First-principles data

* Al2 Bi1 La1 O6 in I-42m, #121, (100)-oriented surface, d_slab = 8.1 Å: PBE surface energy 1.08 J/m²
* Al1 As1 In2 P2 in P3m1, #156, (11-20)-oriented surface, d_slab = 10.4 Å: r²SCAN+D3(BJ) (remark: doubtful: it includes the strain energy of another functional's geometry) surface energy 0.87 J/m²
* LiSbSe2 in Cm, (010) surface, 8.6 Å film: PBE surface energy 0.18 J/m²
* F1 Hf1 N1 in Pmn21, #31, (100)-oriented surface, d_slab = 6.6 Å: PBE surface energy 1.54 J/m²
* Pb4 S5 Sn1 in I4/mmm, #139, (100)-oriented surface, d_slab = 4.2 Å: PET-OMAD-S (machine-learned potential) surface energy 0.25 J/m²
* ZrTiSn2 in Pmn21, (100) surface, 6.3 Å film: PET-MAD-S 1.6 (machine-learned potential) surface energy 1.27 J/m²
* Ba2N in R-3m, (11-20) surface, 3.9 Å film: r2SCAN (remark: doubtful: it includes the strain energy of another functional's geometry) surface energy 0.21 J/m²
* ordered W0.25Mo0.75 in C2/m, #12, (100)-oriented surface, d_slab = 13.3 Å: r2SCAN surface energy 3.12 J/m²
* Al2 As3 In3 P2 in Cm, #8, (010)-oriented surface, d_slab = 4.1 Å: PBEsol surface energy 0.57 J/m²
* Au1 Cu1 Ti2 in P4mm, #99, (110)-oriented surface, d_slab = 4.5 Å: PBEsol surface energy 1.84 J/m²
* ordered CdSe0.6Te0.4 in Imm2, #44, (100)-oriented surface, d_slab = 9.0 Å: PET-OMat-S+D3(BJ) (machine-learned potential) surface energy 0.39 J/m²
* Hf1 O4 V1 in P21/c, #14, (001)-oriented surface, d_slab = 15.3 Å: PET-OMat-S (machine-learned potential) surface energy 1.12 J/m²
* Ge1 N4 Si2 in P21/m, #11, (010)-oriented surface, d_slab = 4.4 Å: PBEsol surface energy 2.72 J/m²
* As1 In3 P1 Sb1 in Cm, #8, (010)-oriented surface, d_slab = 8.7 Å: WC (remark: doubtful: it includes the strain energy of another functional's geometry) surface energy 0.53 J/m²
* ferroelectric orthorhombic ZrO2, (100)-oriented surface, d_slab = 7.9 Å: SevenNet-l3i5+D3(BJ) (machine-learned potential) (remark: doubtful: the cells may differ in a second way, such as a distortion that only some of them made, so their differences needn't come from the stated change) surface energy 1.45 J/m² [observed: ZrO2 (monoclinic, P21/c): mean surface energy 3.4 J/m² (surface enthalpy, anhydrous surface, averaged over facets, calorimetry on nanoparticles)]
* TiCoSi in Pnma, (100) surface, 9.1 Å film: r2SCAN (remark: doubtful: it includes the strain energy of another functional's geometry) surface energy 2.83 J/m²
* BaCa in Pm-3m, (110) surface, 19.6 Å film: PBEsol surface energy 0.41 J/m²
* Mo2 Ti1 in Fmmm, #69, (010)-oriented surface, d_slab = 6.9 Å: PBE surface energy 2.49 J/m²
* Pd2 Ti1 Zn1 in P4/mmm, #123, (110)-oriented surface, d_slab = 9.1 Å: PET-OMAD-S (machine-learned potential) surface energy 1.34 J/m²
* wurtzite GaAs, (10-10)-oriented surface, d_slab = 6.9 Å: PBE+D3(BJ) (remark: doubtful: it includes the strain energy of another functional's geometry) surface energy 0.69 J/m² [observed: GaAs (F-43m): surface energy 0.76 J/m² ((110) face, fracture surface energy)]
* Al1 B1 N2 in R3m, #160, (11-20)-oriented surface, d_slab = 7.1 Å: PET-OMAD-S (machine-learned potential) surface energy 1.35 J/m²
* Mn1 S1 in Fm-3m, #225, (001)-oriented surface, d_slab = 14.9 Å: PBE (remark: not the ground state; doubtful: it includes the strain energy of another functional's geometry) surface energy 0.21 J/m²
* δ-AuSn, (11-20)-oriented surface, d_slab = 4.3 Å: LDA (VWN) (remark: doubtful: it includes the strain energy of another functional's geometry) surface energy 0.75 J/m²
* Al1 In1 Se4 Tl2 in I-42m, #121, (100)-oriented surface, d_slab = 8.0 Å: PBEsol surface energy 0.19 J/m²